| crystal | system | theory | remark | Hf 4f7/2 BE shift from the substrate signal [eV] |
|---|---|---|---|---|
| hydroxylated m-HfO2(-111) slab with 2.3 singly coordinated and 2.3 bridge-bonded OH groups per nm² of surface | surface Hf atom (bonded to 6 O, and to N of the adsorbate; 1.8 Å below the adsorbate-free surface's top heavy atom) beside the adsorbed product of the step O-H* + O-Sn(NMe2)3* → (O)2Sn(NMe2)2* + HNMe2 (earlier: Sn(NMe2)4 binds at O-H and loses NMe2 as HNMe2), coverage 0.76 per nm² | PBEsol ΔSCF on r²SCAN+rVV10 geometries | its lab check passed, but had no case like this; the product may have lower forms; less sure for a transition metal in a compound | 0.04 |